DFT results

Task: estimate the PBEsol result for the (10-10) surface of L11 NiCu [R-3m] (3.6 Å film).
Answer: surface energy σ 2.32 J/m²

Q: What does HSE06@PBE give for a neutral Se vacancy (site 3 of 3) in W4S5Se3 [P3m1] (36-atom cell)?
A: The theoretical largest energy gap near the Fermi level is 1.304 eV and the theoretical E_LUMO − E_HOMO is 1.304 eV.